compound, space group, system, method, calculated bandgap [eV]
cubic CdCo₃N, Pm-3m, ferromagnetic, r2SCAN meta-GGA, 0.0